When the P-doped Σ19(331)[1-10] symmetric tilt GB of fcc Cu (substituting on the most compressed Cu site, one solute atom per 1.11 nm²) is calculated with DFT (r2SCAN) (remark: this method missed its lab check), the segregation energy from a substitutional site in bulk Cu (negative if bound) is -0.08 eV.